First-principles data

Task: estimate the DFT (r2SCAN) result for monoclinic Bi2Cr3SbO9 (C2/m, #12).
Answer: net magnetization 0.00 μ_B/atom